* As5ISr8 [I-4, no. 82]: r2SCAN+rVV10 avg. Bader vol. (Sr) 20.7 Å³, avg. Bader vol. (As) 44.1 Å³, avg. Bader vol. (I) 45.3 Å³